First-principles data

* rhombohedral Bi2Se3, Al-for-Bi substitution: HSE06 distance from the Al atom to its nearest neighbour, Se (charge 0) 2.56 Å, displacement of the Al atom from the lattice site (charge 0) 0.23 Å
* α-arsenic selenide, Al_{i} defect: HSE06 distance from the Al atom to its nearest neighbour, Se (charge -1) 2.36 Å
* orthorhombic Sb2Se3 (Pnma), Al on Sb's site, on the 4c site with 5 Se neighbours at a mean 2.84 Å: HSE06 distance from the Al atom to its nearest neighbour, Se (charge 0) 2.37 Å, displacement of the Al atom from the lattice site (charge 0) 0.63 Å